First-principles data

formula  case  functional  remark  number of broken back bonds per cell
rearranged bare C54-TiSi$_2$(001) carrying 0.6 adsorbed N per nm²  cell area 1.57 nm²  r2SCAN+rVV10  a rebuilt layer, which a real surface needn't reach  11
HCl adsorbed on clean Si(100)-p(2×2) with tilted dimers, 6.8 molecules nm⁻²  cell area 1.18 nm²  r2SCAN+rVV10  a rebuilt layer, which a real surface needn't reach  6